We ran DFT-PBEsol on the Al adatom on Al-terminated L12 Al3Lu(110) (ideal cut, lowest-energy termination) (remark: not checked against measurements; this ideal face wouldn't be stable in equilibrium) and found that its E_f^eff at 300 °C (relative to stoichiometric bulk) is 0.12 eV.

When Y5Si3C [P63/mcm, #193] (r2SCAN structure) is calculated with r2SCAN + Boltzmann transport with a constant mean free path (remark: this method missed its lab check; the bands' parts of the mean Hall coefficient nearly cancel, so unequal scattering could change even its sign; so anisotropic that a polycrystal's value can lie far from the mean), the ordinary R_H (B ∥ a, B → 0, 295 K) is 10.2 ×10⁻¹⁰ m³/C, the initial slope dρ_H/dB of the ordinary Hall resistivity at 295 K for B ∥ c (negative if electron-like) is -31.6 ×10⁻¹⁰ m³/C and the ordinary ⟨R_H⟩ (295 K, B → 0, orientation average) is -3.75 ×10⁻¹⁰ m³/C.

We ran transition-state theory on rev-vdW-DF2//r2SCAN+rVV10 on the reaction [C3H8N]* + HfCp(NMe2)3 → NMe2* + [C3H8N]Hf(C5H5)(NMe2)2* (HfCp(NMe2)3 = (cyclopentadienyl)tris(dimethylamido)hafnium) at a full inhibitor layer of trimethylamine (bound by NMe3 → C3H8N* + ½ H2; 3.4 per nm²), less one molecule per cell, on clean W(110) (1.48 nm² cell, gas at 10 Pa) (remark: not checked against measurements; a product has no bond to the surface, and might desorb; with estimated vibrations) and found that its base-10 logarithm of the per-site net rate in s⁻¹ at 150 °C, assuming no competing reactions is -29.7, its base-10 logarithm of the per-site net rate in s⁻¹ at 250 °C, assuming no competing reactions is -25.4 and its base-10 logarithm of the per-site net rate in s⁻¹ at 350 °C, assuming no competing reactions is -22.4.

We ran rev-vdW-DF2//r2SCAN+rVV10 on the reaction Zr(C2H5)* + F* + C2H6(g) → Zr(C2H5)2* + HF(g) at a top Zr atom (originally bonded to already come out onto the surface, 6.4 Å from its site, and has 6 F) on F-covered monoclinic ZrO2(-111), 18.0 F atoms/nm² (in a rebuilt form of the surface, 1.33 nm² cell) (remark: not checked against measurements; includes a rearrangement of the surface; the surface has many rebuilt forms, and lower ones may exist; the surface is metastable, as it has a lower form) and found that its reaction energy for uptake of the ligand is 2.36 eV.

When the silicon-vacancy pair (Si_{Zn}–Va_{Zn}) in B4 zinc(II) oxide (charge +2, spin 1, about Cs symmetry, nucleus: O with 3 Zn at 1.88 to 1.92 Å, 3.44 Å from the atom with the most spin) is calculated with r2SCAN on HSE06 geometries, the ¹⁷O quadrupole coupling constant is 1.42 MHz and the integrated spin magnetization in the atom's Voronoi volume is 0.123 electrons.

We ran r2SCAN + dilute-defect thermodynamics with r2SCAN vibrations on the gold self-interstitial (Au_{i}) in AlAu [P21/m, #11] (Au-Al dumbbell on Al's site, lowest such form found, cell with β = 92°) (remark: not checked against measurements) and found that its log₁₀ of the thermal-equilibrium defect concentration per lattice site at 400 °C at exact stoichiometry is -12.2, its base-10 logarithm of the equilibrium number of defects per lattice site at 400 °C in off-stoichiometric material with 0.2 at.% excess aluminum is -14.0 and its base-10 logarithm of the equilibrium number of defects per lattice site at 400 °C in off-stoichiometric material with 0.2 at.% excess gold is -9.8.

We ran LAK ΔSCF on r2SCAN geometries on an In atom (neighbours O at 2.13, 2.16, 2.27 and 2.28 Å; H at 1.79 Å; nearest metal Zn at 3.11 Å; 1.79 Å from the defect) at an O vacancy holding one H (charge +1; as H on metal; the missing O was bonded to 2 In and 1 Zn; nearest metals In at 2.0 Å, Zn at 2.1 Å, In at 2.2 Å, In at 3.1 Å and Zn at 3.7 Å) in a-In-Zn-O (cation ratio In:Zn = 1:1) (remark: not checked against measurements; a learned potential made the glass; without the cell's charged background, about 0.2 eV higher per unit of positive charge) and found that its In 3d core-level binding energy shift relative to the In average in the defect-free film is 0.65 eV.

When the reaction SiH3Cl(g) → SiH3* + Cl* (dissociative adsorption) at two bonded surface atoms (bare Si and bare Si) on otherwise hydrogen-terminated Si(110) surface (1.25 nm² cell) is calculated with HSE06-D3(BJ)//r2SCAN+rVV10 with a CCSD(T) cluster correction (remark: not checked against measurements), the adsorption energy before reaction (negative if bound) is -0.39 eV and the reaction energy ΔE, separated reactants → product is -2.43 eV.

We ran r2SCAN with semicore states on an O atom (bonded to 2 Ga and 1 Zn at 1.84 to 2.00 Å) in non-crystalline In–Ga–Zn oxide with [In]:[Ga]:[Zn] = 2:2:1 (defect-free, quenched sample 3) (remark: such values missed their lab check; a learned potential made the glass) and found that its electric quadrupole coupling constant C_Q of the O-17 nucleus is 4.18 MHz.

We ran r2SCAN ΔSCF on the magnesium-hydrogen pair (Mg_{Ga}–H_{i}) in wurtzite gallium(III) nitride [P63mc, #186] (charge 0, atom: N with 3 Ga at 1.91 to 1.92 Å and 1 Mg at 2.02 Å, 2.0 Å from the defect) (remark: such values missed their lab check) and found that its N 1s core-level binding energy shift from the defect-free crystal is -0.60 eV, its initial-state component of the nitrogen 1s XPS chemical shift, referenced to the defect-free host is -0.73 eV and its final-state term of the N 1s CLS (referenced to the defect-free bulk) is 0.13 eV.

When Lu-doped layered hexagonal Al0.83Sc0.17N (4.17% of cation sites, layers held flat) (stress-free, one quasi-random Al38Sc8Lu2N48 cell) is calculated with DFT-PBEsol (remark: not checked against measurements), the energy relative to the wurtzite phase is 110.2 meV per formula unit.

When the unimolecular gas-phase decomposition of Si(SH)2 to Si(SH) + SH is calculated with CCSD(T)//ωB97X-D3(BJ) (remark: not checked against measurements), the BDE(0 K) is 3.52 eV.

When one Re atom on free-standing single-layer h-BN with a tetravacancy (one N and its three neighbours) where O replaces each of the 6 rim atoms (at the transition state for passing through) is calculated with r2SCAN+rVV10, the E_def of the sheet is 0.27 eV.

We ran r2SCAN+rVV10 on the band of the rock of CH2 bonded to C and N (mixed with the rock of CH3 bonded to C; the lower in wavenumber of 2 such; 2 modes per cell) at the reacting site after the step O-H* + Hf(NEtMe)4 → O-Hf(NEtMe)3* + HNEtMe on α-cristobalite SiO2(101) with 4.9 single silanols per nm² (1.6 nm² cell) (remark: not checked against measurements; the product may have lower forms) and found that its infrared band strength per cell for out-of-plane polarisation is 0.4 km/mol.

When ordinary-density a-SiO2 from a bond-switching model, with one extra Zn atom (charge 0, mean over cells' lowest sites) is calculated with HSE06 on r2SCAN geometries (remark: not checked against measurements; the glass is a bond-switching model), the solution energy relative to an isolated Zn atom is 0.10 eV.

We ran PBEsol + Boltzmann transport with a constant relaxation time on PdCa3 [Pnma, #62] (r2SCAN structure, axes c < a < b) (remark: the same calculation in r2SCAN missed its lab check on Hall coefficients for a constant mean free path; the mean Hall coefficient's sign depends on the scattering that is assumed) and found that its ordinary R_H (B ∥ a, B → 0, 295 K) is -0.552 ×10⁻¹⁰ m³/C, its ordinary low-field Hall coefficient R_H for B ∥ b at 295 K (negative for electrons) is -2.48 ×10⁻¹⁰ m³/C, its initial slope dρ_H/dB of the ordinary Hall resistivity at 295 K for B ∥ c (negative if electron-like) is 8.78 ×10⁻¹⁰ m³/C and its ordinary ⟨R_H⟩ (295 K, B → 0, orientation average) is 1.92 ×10⁻¹⁰ m³/C.

We ran ωB97M-V/C-PCM//B3LYP-D4 on the aqueous cleavage of the Si-Si bond of SiH3-SiH3 (a cluster model of silicon) by acid hydrolysis with H3O⁺ (3 further explicit waters, etchant at 1 mol/L, direct path with no adduct) (remark: this method missed its lab check; probably too high, as the hydronium must stay beside the bond) and found that its free energy of activation ΔG_act (25 °C, max. rise from reactants or any prior minimum) is 177.3 kJ mol⁻¹ and its base-10 logarithm of the per-bond Eyring rate in s⁻¹ at 25 °C and an etchant concentration of 1 mol L⁻¹ is -18.3.

When gaseous SiCl3(NEtMe) (name: trichloro(ethylmethylamino)silane) is calculated with ωB97M-V//ωB97X-D3(BJ) (remark: not checked against measurements), the vertical ionization potential is 9.04 eV, the adiabatic ionisation potential (AIP) is 8.45 eV, the electron affinity (adiabatic) is 0.19 eV and the anion vertical electron detachment energy (VEDE) is 2.36 eV.

We ran harmonic transition-state theory on rev-vdW-DF2 on the reaction Ni(tmeda)* → Ni* + tmeda* on Ni(111) (tmeda: tetramethylethylenediamine) (remark: this method missed its lab check on barriers; DFT didn't follow the whole path) and found that its lg(k_fwd/s⁻¹) at 200 °C is -3.5, its lg(k_fwd/s⁻¹) at 300 °C is -0.7, its lg(k_fwd/s⁻¹) at 400 °C is 1.4 and its log10 of the backward rate constant in site⁻¹ s⁻¹ at 300 °C and unit coverages is 8.6.

When polar o-Hf0.5Zr0.5O2 co-doped on the cation sublattice with Sc (12.5%) and Ta (12.5%) (stress-free, one quasi-random Hf12Zr12Sc4Ta4O64 cell, uniform polarization reversal with the polar and spacer layers swapping roles) is calculated with DFT (LDA) (remark: not checked against measurements), the reaction energy of polarization switching, E_final − E_initial, without dopant rearrangement is 1.0 meV per formula unit and the half the switched polarization along c is 57.5 μC/cm².

We ran PBEsol + a Boltzmann size-effect model on η2-AlCu (averaged over orientations, single crystal with fully diffuse surfaces) (remark: not checked against measurements; its bulk resistivity comes from a calculation that missed its lab check) and found that its ρ(295 K) of a square wire, w = h = 5 nm is 29.8 μΩ·cm, its ρ(295 K) of a square wire, w = h = 10 nm is 17.3 μΩ·cm, its ρ(295 K) of a square wire, w = h = 20 nm is 11.0 μΩ·cm and its ρ(295 K) of a square wire, w = h = 50 nm is 7.11 μΩ·cm.

When the aqueous cleavage of the Si-H bond of SiH2F-H by OH⁻ (3 further explicit waters, etchant at 1 mol/L, associative path) is calculated with r2SCAN-D4/SMD//B3LYP-D4 (remark: this method missed its lab check), the free energy of activation ΔG_act (25 °C, max. rise from reactants or any prior minimum) is 36.7 kJ mol⁻¹ and the base-10 logarithm of the per-bond Eyring rate in s⁻¹ at 25 °C and an etchant concentration of 1 mol L⁻¹ is 6.4.

When O_i defect in amorphous In-Zn oxide, cation ratio In:Zn = 2:1 (at a site where it rests at charge 0 as a peroxide ion, with O bonded to In at 2.18 Å, In at 2.28 Å, In at 2.38 Å, In at 2.59 Å, and O bonded to In at 2.23 Å, In at 2.33 Å, In at 2.49 Å) is calculated with HSE06 (relaxed in HSE06) (remark: a learned potential made the glass; not checked against measurements, and a related check on crystals missed; one site in one model; a lower form of another sort isn't counted), the effective electron–electron correlation energy U is -0.81 eV.

We ran r2SCAN+rVV10 with spin–orbit coupling on SH substituting for Se in freestanding monolayer 2H-MoSe2 (remark: such values missed their lab check) and found that its (1+/0) donor level above the valence band is 0.94 eV, its (1+/0) donor level below the conduction band is 0.53 eV, its CTL (+1/0) w.r.t. vacuum is -4.54 eV, its (0/1-) acceptor level above the valence band is 1.71 eV, its (0/1-) acceptor level below the conduction band is -0.25 eV and its CTL (0/-1) w.r.t. vacuum is -3.77 eV.